* half-Heusler HfNiSn (space group F-43m, cubic): HSE06 hybrid DFT theoretical smallest valence-to-conduction band separation at the same k-point 1.50 eV
* Ca2Ge3O8 (space group C2/m, monoclinic): HSE06 hybrid DFT theoretical smallest valence-to-conduction band separation at the same k-point 5.45 eV, theoretical E_gap with SO coupling 5.12 eV
* Cu2HgSnSe2S2 (space group C2, monoclinic): HSE06 hybrid DFT theoretical smallest valence-to-conduction band separation at the same k-point 0.59 eV, crystal density 5.98 g/cm^3, energy relative to the most stable decomposition products 4 meV/atom
* Ca6ZrO8 (space group Fm-3m, cubic): HSE06 hybrid DFT theoretical smallest valence-to-conduction band separation at the same k-point 5.76 eV, theoretical E_gap with SO coupling 5.73 eV
* Ca3Fe2Re2O12 (space group P1, triclinic): r2SCAN+U theoretical smallest valence-to-conduction band separation at the same k-point 0.75 eV
* langasite-type Sr3Fe3TaSi2O14: HSE06 hybrid DFT theoretical smallest valence-to-conduction band separation at the same k-point 4.36 eV, theoretical E_gap with SO coupling 4.17 eV, crystal density 4.78 g/cm^3, energy relative to the most stable decomposition products -1 meV/atom
* LiGaGe-type LiZnSb: HSE06 hybrid DFT theoretical smallest valence-to-conduction band separation at the same k-point 1.06 eV, theoretical E_gap with SO coupling 0.81 eV
* CsK2Ag3As2 (space group R-3m, rhombohedral): HSE06 hybrid DFT theoretical smallest valence-to-conduction band separation at the same k-point 1.55 eV
* BaYCuSe3 (space group Cmcm, orthorhombic): HSE06 hybrid DFT theoretical smallest valence-to-conduction band separation at the same k-point 2.09 eV
* Na5InO4 (space group Pmmn, orthorhombic): HSE06 hybrid DFT theoretical smallest valence-to-conduction band separation at the same k-point 3.31 eV, theoretical E_gap with SO coupling 3.29 eV, crystal density 3.19 g/cm^3, energy relative to the most stable decomposition products -16 meV/atom
* BaGe4O9 (space group P-6c2, hexagonal): HSE06 hybrid DFT theoretical smallest valence-to-conduction band separation at the same k-point 5.05 eV
* HfSnO4 (space group P2/c): HSEsol theoretical smallest valence-to-conduction band separation at the same k-point 5.42 eV, crystal density 8.46 g/cm^3, energy relative to the most stable decomposition products 37 meV/atom
* MnIrO4 (space group I41md): HSE06 hybrid DFT theoretical smallest valence-to-conduction band separation at the same k-point 1.54 eV
* Ag2CdSnTe3S (space group Cm): HSE06 hybrid DFT theoretical smallest valence-to-conduction band separation at the same k-point 0.67 eV
* BaZnB2O5 (space group C2, monoclinic): HSE06 hybrid DFT theoretical smallest valence-to-conduction band separation at the same k-point 5.92 eV
* Pb2P2S6 (space group P2_1/c, monoclinic): HSE06 hybrid DFT theoretical smallest valence-to-conduction band separation at the same k-point 3.10 eV; vs measured: band gap 2.46 eV (monoclinic)
* ScInS3 (space group I41/amd): r2SCAN+rVV10 theoretical smallest valence-to-conduction band separation at the same k-point 1.84 eV
* Sr3Ge2P4 (space group P2_1/c, monoclinic): r2SCAN+rVV10 theoretical smallest valence-to-conduction band separation at the same k-point 1.18 eV
* CrVO4-type InPO4 (space group Cmcm): HSE06 hybrid DFT theoretical smallest valence-to-conduction band separation at the same k-point 4.83 eV
* GePo2O6 (space group P2_1/c, monoclinic): r2SCAN meta-GGA theoretical smallest valence-to-conduction band separation at the same k-point 3.79 eV
* Hg3CdTe4 (space group P-43m, cubic): HSEsol theoretical smallest valence-to-conduction band separation at the same k-point 0.29 eV, theoretical E_gap with SO coupling 0.00 eV, crystal density 7.48 g/cm^3, energy relative to the most stable decomposition products 2 meV/atom
* Bi5O7(NO3) (space group P2_1/c, monoclinic): HSE06 hybrid DFT theoretical smallest valence-to-conduction band separation at the same k-point 3.98 eV
* BaSr3O4 (space group Pm-3m, cubic): HSE06 hybrid DFT theoretical smallest valence-to-conduction band separation at the same k-point 3.93 eV
* double perovskite Y2NiMnO6: HSE06 hybrid DFT theoretical smallest valence-to-conduction band separation at the same k-point 3.33 eV